First-principles data

At the r2SCAN+rVV10 level, SrRhSb in Pnma shows a total magnetic moment per atom of 0.00 μ_B/atom.
According to r2SCAN+rVV10, thallium trifluoride in Pnma has a calculated smallest direct band-gap energy E_g,dir of 2.02 eV.